Within HSE06, CsKEu2Bi2 [P4mm] is found to have a computed energy band gap of 1.1 eV.
Within r2SCAN, CuPt-ordered InGaP2 is found to have a stiffness coefficient c11 of 137 GPa, a stiffness coefficient c12 of 45.3 GPa, a stiffness coefficient c13 of 39.5 GPa, a stiffness coefficient c33 of 157 GPa, a stiffness coefficient c44 of 38.1 GPa and a stiffness coefficient c14 of -12.1 GPa.
tetragonal CmSF [P4/nmm] was studied in r2SCAN, where its Cm-site μ_spin magnitude (incl. SO coupling) equals 6.40 μ_B.
Within r2SCAN, hexagonal Ba3Sr3In2Ga [P-62m] is found to have a Ga 4s PDOS per atom integrated over occupied states of 1.7, an E_F-referenced center of mass of the occupied Ga 4s partial DOS of -5.48 eV, a Ga 4p PDOS per atom integrated over occupied states of 3.4 and an E_F-referenced center of mass of the occupied Ga 4p partial DOS of -0.90 eV.
triclinic C12H26Cl4N2O2Pt [P-1] was studied in r2SCAN+rVV10, where its K/G equals 2.25, its v_l equals 2.90 km s⁻¹, its transverse wave speed c_T equals 1.53 km s⁻¹, its mean sound velocity v_m equals 1.71 km s⁻¹, its Debye characteristic temperature equals 235 K and its κ_ph,min equals 0.71 W/m-K.
Within r2SCAN+rVV10, orthorhombic MnTe5 [Cmmm] is found to have a NN Mn–Te separation of 2.82 Å and a NN Te–Te separation of 3.01 Å.
orthorhombic Zr2Zn3 [Cmcm] was studied in r2SCAN, where its ρλ along the worst axis equals 57.1 ×10⁻¹⁶ Ω m².
orthorhombic SrZnGaAl2 [Imm2] was studied in r2SCAN, where its 4d-projected local density of states at the Fermi level per eV per strontium atom equals 0.30, its 3d-projected local density of states at the Fermi level per eV per zinc atom equals 0.010, its 4s-projected local density of states at the Fermi level per eV per gallium atom equals 0.015, its 4p-projected local density of states at the Fermi level per eV per gallium atom equals 0.26 and its 3p-projected local density of states at the Fermi level per eV per aluminum atom equals 0.20.
Within r2SCAN+rVV10, C7H7KO6S [P-1] is found to have an average Bader charge of K of 0.90 e, an average Bader charge of H of 0.33 e, an average Bader charge of C of 0.20 e, an average Bader charge of O of -1.33 e and an average Bader charge of S of 3.39 e.
Within r2SCAN shifted to the HSE06 gap, rhombohedral K2LaNb6Cl18 [R-3] is found to have a refractive index perpendicular to the c axis at 589 nm of 1.06 and a refractive index for 589 nm light polarised parallel to the c-axis of 4.00.
K7PbBi2B15O30 [R32] was studied in r2SCAN, where its electron band mass equals 3.20 m0.
Within r2SCAN, orthorhombic Y3MgAg3In2 [Amm2] is found to have a mean atoms-in-molecules (AIM) basin volume for Y of 17.5 Å^3, a mean atoms-in-molecules (AIM) basin volume for Mg of 8.4 Å^3, a mean atoms-in-molecules (AIM) basin volume for Ag of 31.2 Å^3 and a mean atoms-in-molecules (AIM) basin volume for In of 27.5 Å^3.
orthorhombic Ni5RuRh6 [Cmmm] was studied in r2SCAN, where its Ni 3d PDOS per atom integrated over occupied states equals 8.7, its E_F-referenced center of mass of the occupied Ni 3d partial DOS equals -2.20 eV, its Ru 4d PDOS per atom integrated over occupied states equals 7.2, its E_F-referenced center of mass of the occupied Ru 4d partial DOS equals -3.23 eV, its Rh 4d PDOS per atom integrated over occupied states equals 8.3 and its E_F-referenced center of mass of the occupied Rh 4d partial DOS equals -3.06 eV.
Within r2SCAN, cubic RuPdGa2 [Fm-3m] is found to have a Ga 4p PDOS per atom integrated over occupied states of 2.0 and an E_F-referenced center of mass of the occupied Ga 4p partial DOS of -4.78 eV.
Within r2SCAN, cubic NbFe4Ir [F-43m] is found to have a volume magnetization μ_0M of 1.49 T and a spin polarization at E_F of -53 %.
trigonal TlNpMoO6 [P-31c] was studied in r2SCAN+U, where its ΔE_f equals -2.2 eV/atom.